Formula & Space group & Functional & Remark & Result \\
\hline
Li3AgS2 & Ibam & DFT (r2SCAN) & - & electron effective mass 0.45 m₀ \\
Ti$_2$Pt$_2$Cu$_2$ZnAl & P-4m2, no. 115 & DFT (r2SCAN) & - & DOS at the Fermi level 0.68 per eV per atom \\
LaPrBr5 & P21/m & r2SCAN+rVV10 & 4f levels left out & energy above hull (E$_{hull}$) 0.0 meV atom⁻¹; density 5.12 g/cc; net magnetisation without the 4f contribution 0.00 μB per formula unit \\
SrCrNiAs2 & I-4m2 & DFT (r2SCAN) & metallic, and in good metals electrons carry most of the heat & bulk modulus divided by modulus of rigidity 1.89; compressional wave velocity 4.43 km s⁻¹; transverse sound velocity 2.47 km s⁻¹; mean sound velocity v$_m$ 2.75 km s⁻¹; characteristic Debye temperature Θ 304 K; minimum lattice contribution to the thermal conductivity 0.72 W/(m K) \\
Ti$_2$Ga$_3$Al$_3$ & Pmmm, no. 47 & DFT (r2SCAN) & - & ρ × λ (worst axis) 11.2 ×10⁻¹⁶ Ω m² \\
Fe$_2$NbS$_3$ & P2$_1$/m, no. 11 & hybrid DFT (HSE06) & - & computed direct gap E$_g$^dir 0.49 eV \\
Sm5Ru2O12 & C2/m & DFT (r2SCAN) & - & V/N 13.9 Å^3/atom \\
Ba$_3$IrAu & P2$_1$/m, no. 11 & DFT (r2SCAN) & - & elastic shear modulus 8.6 GPa; Young's modulus 22.9 GPa; negative ratio of transverse to axial strain 0.33; density 7.21 g/cc; bulk modulus −V(∂P/∂V) 19.3 GPa; universal anisotropy 2.6 \\